crystal, space group, case, functional, result, experiment
ordered Cd0.5Zn1.5SO, Amm2, -, SevenNet-l3i5 (machine-learned potential), bulk elastic modulus 72 GPa, -
β-iron monoboride, Pnma, "(001) facet, t_film = 4.0 Å", LDA, computed energy gap 0.0 eV, "bulk FeB (Pnma): band gap 0 eV (a metal, no gap)"